Task: estimate the r²SCAN result for tetragonal Ni2Pt3Pd2 (No. 107) (at the lattice parameters of Co2Pt3Ni2).
Answer: electronic density of states near the Fermi level (within about 0.2 eV) 1.193 states/eV per atom, spin polarisation of the electronic states near the Fermi level -24.69 % and largest atomic spin magnetic moment 0.770 Bohr magnetons

Task: estimate the HSE06+D3(BJ) result for monoclinic SnHf2Te6 (No. 12) (at the lattice parameters of Hf2VTe6).
Answer: electronic density of states near the Fermi level (within about 0.2 eV) 0.285 states/eV per atom

Q: What does r²SCAN give for Cu2ZnGeSe3Te (Cm)?
A: The electronic density of states near the Fermi level (within about 0.2 eV) is 0.034 states/eV per atom.

Q: What does GGA-PBEsol give for monoclinic WNbTaHfC4 (No. 8) (under uniaxial strain of -1% in the [001] direction)?
A: The electronic density of states near the Fermi level (within about 0.2 eV) is 0.307 states/eV per atom, the strain-induced change in total energy is 1.747 meV/atom and the uniaxial tensile stress (negative in compression) is -5.078 GPa.

Q: What does WC give for hexagonal RuZrSi (No. 189) (+3.6% shear, axes [1-100] and [0001])?
A: The electronic density of states near the Fermi level (within about 0.2 eV) is 0.472 states/eV per atom.

Q: What does AM05 give for orthorhombic Ga2Ba3Ge2 (No. 71)?
A: The electronic density of states near the Fermi level (within about 0.2 eV) is 0.415 states/eV per atom.

Task: estimate the r²SCAN result for orthorhombic RuLaSi2 (No. 63) (at the lattice parameters of LaFeSi2).
Answer: electronic density of states near the Fermi level (within about 0.2 eV) 0.468 states/eV per atom

Q: What does GGA-PBEsol give for tetragonal PbInTeF (No. 129)?
A: The electronic density of states near the Fermi level (within about 0.2 eV) is 0.441 states/eV per atom.